Simulation summary

excess Na atom in non-crystalline Ti38B25N37, largest interstitial voids as initial sites, relaxed, arithmetic mean over sites by DFT (r2SCAN) (remark: a learned potential made the glass) => Bader charge of Na at the transition state of the easiest hop 0.81 e, Na Bader volume in the transition state for the lowest-barrier migration hop 7.0 Å³, local moment on the Na atom at the top of the lowest migration barrier 0 μB, distance between Na and the closest neighboring atom at the saddle point of the lowest-barrier jump 2.17 angstrom
TaC (Fm-3m), Na migration by the vacancy mechanism, on Ta's site, paired with a vacancy of Ta by DFT (r2SCAN) => Q_B(Na, TS) from Bader charge analysis 0.78 e, Na magnetic moment at the saddle point 0 μB, V_rel (saddle point) 6.1 Å³, minimum Na-C distance at the transition state 2.20 angstrom, minimum Na-Ta distance at the transition state 2.46 angstrom